Calculated properties

Crystal & Space group & Method & Result \\
\hline
Mn2As & Pm & r2SCAN meta-GGA & density 6.68 g/cm³; energy above competing phases 40 meV/atom; cohesive energy 3.43 eV/atom; states at Fermi level 0.49 per eV per atom \\
Na2CaZn3As4 & Cm & r2SCAN+rVV10 & formation energy -0.58 eV/atom \\